Simulation summary

## hydroxylated monoclinic HfO2(-111), with 2.3 terminal OH and 2.3 bridging OH per nm², after adsorbing 3.1 HCl per nm², 1.31 nm² cell
r2SCAN+rVV10 results
remark: a rebuilt layer, which a real surface needn't reach
mean Bader charge of added Cl bonded to 1 Hf: -0.72 e
average Cl-Hf distance for added Cl with 1 bonded Hf neighbors: 2.562 Å